We ran HSE06 on C$_{26}$H$_{36}$B$_{10}$O$_{8}$ (P$\bar{1}$, triclinic) and found that its calculated band gap is 4.44 eV.
We ran r²SCAN+rVV10 on Cs3PtO2 (Pnnm) and found that its nearest neighbours (Pt–O) is 1.94 Å and its nearest neighbours (Cs–O) is 2.84 Å.
We ran r²SCAN+rVV10 on BaAgInTe3 (P21/m) and found that its mean Bader charge (Ag) is 0.14 e, its mean Bader charge (Ba) is 1.41 e, its mean Bader charge (In) is 0.83 e and its mean Bader charge (Te) is -0.80 e.
When Zn$_{6}$Au$_{3}$La$_{2}$ (P$\bar{6}$2m, hexagonal) is calculated with r2SCAN, the shear modulus is 17.6 GPa, the Young's modulus is 49.1 GPa, the Poisson ratio is 0.40, the density is 9.49 g/cm³, the hydrostatic bulk modulus is 78.1 GPa and the universal anisotropy index is 0.52.
We ran r2SCAN on Sr$_{2}$EuB$_{2}$O$_{6}$ (C2/m, monoclinic) and found that its site moments (Eu) is 6.65 μB.
We ran r2SCAN on HfMoMn (Imma) and found that its formation energy is -0.14 eV/atom.
We ran r2SCAN on PtFeHf$_{2}$Sb$_{2}$ (I$\bar{4}$2d, tetragonal) and found that its distance to the next valence band is 0.00 eV.
We ran r²SCAN+U on Co$_{2}$Mn$_{3}$CrP$_{6}$O$_{24}$ (P1, triclinic) and found that its elastic constant (C44) is 66.9 GPa, its elastic constant (C55) is 50.8 GPa, its elastic constant (C66) is 47.2 GPa, its elastic constant (C14) is -3.2 GPa, its elastic constant (C15) is 16.0 GPa and its elastic constant (C16) is -8.2 GPa.
We ran HSE06 on CsK(BH4)2 (R-3m) and found that its calculated band gap is 6.98 eV.
We ran r²SCAN+rVV10 shifted to the HSE06 gap on HfKCsSe$_{3}$ (C2/c, monoclinic) and found that its onset of direct absorption at 1 per μm is 2.80 eV, its calculated onset above band gap is 0.18 eV, its onset of direct absorption at 10 per μm is 3.24 eV, its direct absorption at 589 nm is 0.00 per μm and its efficiency of an ideal solar cell 0.5 μm thick by direct absorption is 6.6 %.
When Rb$_{10}$Te$_{4}$Se (I4/m, tetragonal) is calculated with r²SCAN+rVV10, the field gradient Vzz (Te) is 0.69 ×10²¹ V/m², the field gradient's asymmetry (Te) is 0.98, the field gradient Vzz (Se) is 0.028 ×10²¹ V/m² and the field gradient's asymmetry (Se) is 0.00.
When GaZn$_{2}$La (P6$_{3}$/mmc, hexagonal) is calculated with r2SCAN, the volume is 20.9 Å³/atom.
We ran r²SCAN+rVV10 on Sr3ZnBi (C2/m) and found that its shear modulus is 11.7 GPa, its Young's modulus is 30.3 GPa, its Poisson ratio is 0.29, its density is 4.74 g/cm³, its hydrostatic bulk modulus is 23.9 GPa and its universal anisotropy index is 0.97.
We ran HSE06 on ThCaK$_{2}$O$_{4}$ (P2/m, monoclinic) and found that its calculated least direct gap is 5.07 eV, its calculated band gap with spin-orbit coupling is 4.81 eV and its calculated least direct gap with spin-orbit coupling is 4.97 eV.
When UGdTe$_{4}$ (Imm2, orthorhombic) is calculated with r²SCAN+rVV10, the net magnetic moment is 0.00 μB/atom.
When In$_{2}$Ba$_{3}$P$_{4}$ (Pnnm, orthorhombic) is calculated with r²SCAN+rVV10, the mean electron effective mass is 0.28 m_e.
When TaCr$_{2}$Hg$_{2}$S$_{6}$ (C2/m, monoclinic) is calculated with HSE06, the calculated band gap is 0.00 eV.
We ran r²SCAN+rVV10 on C9H6N2O3 (P21/c) and found that its volume is 9.5 Å³/atom.
We ran r2SCAN on Sc5MgAg6 (Immm) and found that its elastic constant (C44) is 47.0 GPa, its elastic constant (C55) is 18.8 GPa and its elastic constant (C66) is 47.7 GPa.
We ran r²SCAN + SOC on YNaO$_{2}$ (C2/c, monoclinic) and found that its r2SCAN gap with the coupling is 5.06 eV.
When TlCaTmBr6 (P-31c) is calculated with r²SCAN+rVV10 shifted to the HSE06 gap, the refractive index at long wavelengths is 1.86, the electronic permittivity is 3.48, the refractive index at 589 nm is 1.91, the birefringence at long wavelengths is 0.006, the birefringence at 589 nm is 0.006 and the Abbe number is 25.
When Ni$_{7}$Ti$_{3}$P$_{4}$ (C2/m, monoclinic) is calculated with r2SCAN, the reflectance (450 nm) is 51 %, the reflectance (550 nm) is 53 %, the reflectance (633 nm) is 55 % and the reflectance (650 nm) is 55 %.
We ran r²SCAN+rVV10 on C$_{22}$H$_{34}$MnN$_{6}$O$_{12}$ (P$\bar{1}$, triclinic) and found that its formation energy is -0.48 eV/atom.
We ran r²SCAN+rVV10 on Pb$_{2}$PoS (R$\bar{3}$m, rhombohedral) and found that its distance to the next valence band is 0.39 eV.